Calculated properties

| compound | symmetry | case | method | remark | result |
|---|---|---|---|---|---|
| MgCl2 | - | sheet, +1% biaxial strain in its plane | LDA | without LO-TO splitting | highest phonon wavenumber at q = 0 (without LO–TO splitting) 398 cm-1 |
| InGa4AlP6 | Pmm2 | - | HSEsol | - | calculated band gap 2.12 eV |
| MnZn<sub>4</sub>Se<sub>4</sub>Te | I-4 | - | PBEsol+DMFT | - | highest long-lived on-site d-electron moment in the paramagnetic (PM) phase 4.792 μB; largest instantaneous d-shell magnetic moment 4.814 μB |
| Zn<sub>2</sub>CdMgS<sub>4</sub> | I-42m | - | HSE06 | - | volume 21.9 Å³/atom |
| Ni<sub>7</sub>PtCoFe<sub>3</sub> | Pmmm | -1% biaxial strain in the (001) plane | PBEsol | - | longest Fe–X distance (X = first-shell neighbor) 2.571 angstrom; ε<sub>⊥</sub> (normal to the (001) plane) 1.146 % |
| Rb4Te3Se | Pm | - | PBEsol | without LO-TO splitting | highest phonon wavenumber at q = 0 (without LO–TO splitting) 193 cm-1 |
| Al<sub>7</sub>PSb<sub>6</sub> | I-4m2 | - | r2SCAN | - | m<sub>e</sub>* 0.27 m0 |
| SnTiSr<sub>2</sub>O<sub>6</sub> | Pmm2 | - | B3LYP+SOC | - | calculated band gap 4.25 eV |